Computed values

- β-AlGaO3/β-Ga2O3 interface (substrate: β-Al0.25Ga1.75O3(010)): a dielectric-dependent hybrid with spin–orbit coupling (remark: this method failed a lab check: barrier for holes) VBO (β-AlGaO3 − β-Ga2O3) -0.008 eV